First-principles data

At the r2SCAN+rVV10 level, a surface Al atom (bonded to 3 N, and to C of the adsorbate; level with the adsorbate-free surface's top heavy atom; one of 2 alike) beside intact adsorbed RuCp2 on pristine AlN (10-10) facet (adsorbate coverage of 1.08 per nm²) (remark: partly dissociated, with a bond stretched by over 18%) shows a shortest Al–N bond of 1.80 Å, a longest Al–N bond length of 1.89 Å and a substrate–adsorbate bond distance d(Al–C) of 2.31 Å.